First-principles data

m-ZrO2 (-111) slab in vacuum (P21/c, 6 cation layers), with 2 H2O taken up on each face, doped with 2 Y for Zr and 1 O vacancy per 44 Å² cell, dopants in the second cation layer | one-shot HSE06 on r2SCAN+rVV10 orbitals and geometries (remark: not checked against measurements; sensitive to the arrangement of H; the k-mesh can miss a band edge) | ionisation energy (face near the dopants) 6.96 eV | ionisation energy (far face) 7.35 eV | electron affinity (face near the dopants) 1.52 eV | electron affinity (far face) 1.91 eV | calculated band gap (counting any surface states) 5.4 eV